DFT-PBE run on Sc2InN3(010) (#71), film 9.1 angstroms in thickness (remark: doubtful: it includes the strain energy of another functional's geometry) finished: surface energy per unit area = 1.0 J m-2
DFT-PBEsol run on W3Mo2(010) (#69), film 6.7 angstroms in thickness finished: surface energy per unit area = 3.4 J m-2
DFT-PBEsol run on Zintl phase NaTl(001), film 7.5 angstroms in thickness finished: surface energy per unit area = 0.4 J m-2
DFT-PBE run on InGaN2 (R3m), (11-20) surface, 8.5 Å film finished: surface energy per unit area = 1.2 J m-2
DFT-PBEsol run on PtNiSi2(010) (#26), film 5.9 angstroms in thickness (remark: doubtful: it includes the strain energy of another functional's geometry) finished: surface energy per unit area = 2.4 J m-2
DFT-PBEsol run on In2GaAl2As5(11-20) (#160), film 6.2 angstroms in thickness finished: surface energy per unit area = 0.7 J m-2
PET-OMat-S (machine-learned potential) run on gamma′-TaCo3(111), film 4.1 angstroms in thickness finished: surface energy per unit area = 2.4 J m-2
SevenNet-l3i5+D3(BJ) (machine-learned potential) run on Ba2PCl (R-3m), (11-20) surface, 6.9 Å film finished: surface energy per unit area = 0.7 J m-2